- Na₃Li₂Cu₅O₆F₂(001) slab in P2₁/m: DFT (r2SCAN) specific surface energy 0.3 J/m²
- Mg₄Zn₂As₂Te₃(101̄5) slab in P6₃/mmc: r2SCAN+rVV10 (remark: may be polar) specific surface energy 0.7 J/m²
- Ag₂S₃(131) slab in Fdd2: r2SCAN+rVV10 specific surface energy 0.4 J/m²
- Sr₃CaZrO₆(123̄2) slab in R3̄c: DFT (r2SCAN) specific surface energy 1.1 J/m²